Formula, Case, Method, VBM depth below vacuum [eV]
As₄BrClI₂Se₄, "two-dimensional structure, uniaxial strain of +1.5% parallel to the shortest primitive vector", TPSS, 5.4